Calculated properties

LDA run on Sr2CaIrS6 (#14) finished: D(E) averaged from about 0.4 eV below to about 0.4 eV above E_F = 0.654 states/eV per atom
r2SCAN+rVV10 run on ZrTaSn2S8 (#10), +2.4% biaxial strain in the (100) plane finished: D(E) averaged from about 0.4 eV below to about 0.4 eV above E_F = 0.205 states/eV per atom
HSE run on La2Fe2SiGe3 (#6) finished: D(E) averaged from about 0.4 eV below to about 0.4 eV above E_F = 0.358 states/eV per atom
r²SCAN run on Y6Ir3CoNi2Zn3 (Imm2) finished: D(E) averaged from about 0.4 eV below to about 0.4 eV above E_F = 0.611 states/eV per atom